Na2CaSi4 (sodium calcium silicide) in R-3m
functional: r2SCAN+rVV10
bulk modulus: 31 GPa

BeMnO2 in I-42d, temperature: 300, grain: 20
functional: Boltzmann equation in r2SCAN+U
mean phonon Γ/ω at room temperature (r2SCAN+U BTE): 0.87 %
κC/(κP + κC) at room temperature (r2SCAN+U phonon BTE): 1.44 %

Ge2SiN4 in P21/m, temperature: 300
functional: HSE06
HSE06 lattice thermal conductivity κ_lat in the c direction at room temperature from the phonon Boltzmann equation: 58.64 W/(m·K)

Al2TeO6 in Pbcn
functional: r2SCAN with the gap of HSE06, with independent particles
largest principal refractive index in the long-wavelength limit: 1.88
Wemple–DiDomenico oscillator energy: 11.4 eV

AlPSe4 in I-4
functional: r2SCAN
bulk modulus: 22 GPa

NbSiSb in P4/nmm
functional: r2SCAN
calculated energy gap: 0.00 eV

Mn-Co-Ni compound Mn2CoNi in Fm-3m
functional: r2SCAN
magnetic moment: 2.27 μB/atom

La2BiO2 (lanthanum bismuth oxide) in I4/mmm, (103)-oriented surface
functional: r2SCAN+rVV10
E_surf: 0.87 J/m2

Sr3YO4 (strontium yttrium oxide) in I4/mmm, (101)-oriented surface
functional: r2SCAN
E_surf: 0.43 J/m2

Sr3BiN in Pm-3m, temperature: 900, bands: hse06, carriers: holes, doping: 19
functional: phonons at Γ and the response to a field (r2SCAN)
static dielectric constant used in AMSET: 29.4
effective POP energy: 29 meV

Al5SiP4 in R3m
functional: r2SCAN
principal plasma energy ratio ħω_p,mid/ħω_p,max: 1
solar absorptance of a flat surface: 72 %
daylight transmittance at a film thickness of 200 nm: 30 %
plasmonic figure of merit −ε′/ε″ at 555 nm: 0.00
reflectance at 555 nm: 19 %
reflectivity difference ΔR between polarisations at λ = 555 nm: 11 points

alpha-quartz-type AlPO4, (01-11)-oriented surface
functional: r2SCAN
E_surf: 1.20 J/m2